formula & space group & theory & lowest optical phonon at the zone centre (negative if imaginary) [cm⁻¹] \\
\hline
NbPdSi & P$\bar{6}$2m & MACE-MPA-0 (machine-learned potential) & 94.82 \\
LiAgPb$_{2}$Br$_{6}$ & R3 & MACE-MPA-0 (machine-learned potential) & 32.33 \\